Formula  Symmetry  Theory  Modulus of elasticity in shear [GPa]  Young's modulus (Y) [GPa]
Bi3ClO2SSe  I4mm, No. 107  r²SCAN+rVV10  27  71
CuNi9O10  P-1, No. 2  r²SCAN+U  95  247